Computed values

Within r2SCAN+U, orthorhombic Mg2GeO4 (magnesium orthogermanate) (Cmmm, orthorhombic) (spin polarization neglected) is found to have a ρ_calc of 4.23 g/cm³. Measurements on Mg2GeO4 (olivine, Pnma) find a density of 4.029 g/cm³ (single crystal, 298 K). Ba2Sb2Te5 (P21/c) was studied in r²SCAN, where its ρ_calc equals 5.55 g/cm³, its E_hull (compound itself excluded from the hull) equals 9 meV atom⁻¹ and its cohesive energy (E_coh) equals 3.28 eV/atom. La2AlN3 (Pnma) was studied in r²SCAN, where its ρ_calc equals 6.37 g/cm³ and its cohesive energy (E_coh) equals 5.81 eV/atom. triclinic AlGa4BeCu6Sc6Li5 (P1, triclinic) was studied in r²SCAN, where its ρ_calc equals 4.82 g/cm³, its E_hull (compound itself excluded from the hull) equals 33 meV atom⁻¹, its cohesive energy (E_coh) equals 3.60 eV/atom and its DOS at the Fermi level equals 0.27 per eV per atom. tetragonal Mn4Ir2Pd4Si (manganese iridium palladium silicide) (P4/mmm, tetragonal) was studied in r²SCAN, where its ρ_calc equals 11.00 g/cm³, its cohesive energy (E_coh) equals 4.79 eV/atom and its DOS at the Fermi level equals 0.386 per eV per atom. Within r²SCAN, cubic Ti-Fe-Co compound Ti4FeCo (F-43m, cubic) is found to have a ρ_calc of 5.67 g/cm³, an E_hull (compound itself excluded from the hull) of 53 meV atom⁻¹, a cohesive energy (E_coh) of 4.85 eV/atom and a DOS at the Fermi level of 0.84 per eV per atom. Within r2SCAN+U, orthorhombic FeTi5O12 (iron titanium oxide) (F222, orthorhombic) is found to have a ρ_calc of 3.94 g/cm³ and an E_hull (compound itself excluded from the hull) of 61 meV atom⁻¹. orthorhombic NiCoFeO5B (Pbam, orthorhombic) was studied in r2SCAN+U, where its ρ_calc equals 5.09 g/cm³ and its E_hull (compound itself excluded from the hull) equals 3 meV atom⁻¹. Within r2SCAN+U, rhombohedral Ni3(PO4)2 (nickel orthophosphate) (R-3m, rhombohedral) is found to have a ρ_calc of 4.86 g/cm³ and an E_hull (compound itself excluded from the hull) of 53 meV atom⁻¹. Within r2SCAN+U, rhombohedral FeVO3 (iron vanadium oxide) (R32, rhombohedral) is found to have a ρ_calc of 5.05 g/cm³ and an E_hull (compound itself excluded from the hull) of 26 meV atom⁻¹. monoclinic Cs2KLi2I5 (cesium potassium lithium iodide) (C2/m, monoclinic) was studied in r²SCAN, where its ρ_calc equals 3.79 g/cm³, its E_hull (compound itself excluded from the hull) equals 7 meV atom⁻¹ and its cohesive energy (E_coh) equals 2.77 eV/atom. triclinic Cu7MgRh6O14 (copper magnesium rhodium oxide) (P-1, triclinic) was studied in r²SCAN, where its ρ_calc equals 6.70 g/cm³, its E_hull (compound itself excluded from the hull) equals -5 meV atom⁻¹, its cohesive energy (E_coh) equals 4.58 eV/atom and its DOS at the Fermi level equals 0.38 per eV per atom. tetragonal Sr4Co3RuO12 (strontium cobalt ruthenium oxide) (I4_1/a, tetragonal) was studied in r2SCAN+U, where its ρ_calc equals 5.76 g/cm³, its E_hull (compound itself excluded from the hull) equals 29 meV atom⁻¹ and its DOS at the Fermi level equals 0.24 per eV per atom. Within r²SCAN, Ho8Ir24B5 (Pm-3m) is found to have a ρ_calc of 17.87 g/cm³, an E_hull (compound itself excluded from the hull) of 15 meV atom⁻¹ and a DOS at the Fermi level of 0.40 per eV per atom. Within r2SCAN+rVV10, monoclinic ZnScInSe4 (zinc scandium indium selenide) (C2/c, monoclinic) is found to have a ρ_calc of 5.01 g/cm³, an E_hull (compound itself excluded from the hull) of 12 meV atom⁻¹ and a cohesive energy (E_coh) of 3.94 eV/atom. orthorhombic La2Ni2Se5 (lanthanum nickel selenide) (Pbam, orthorhombic) was studied in r2SCAN+rVV10, where its ρ_calc equals 6.38 g/cm³, its E_hull (compound itself excluded from the hull) equals 200 meV atom⁻¹, its cohesive energy (E_coh) equals 4.80 eV/atom and its DOS at the Fermi level equals 0.11 per eV per atom.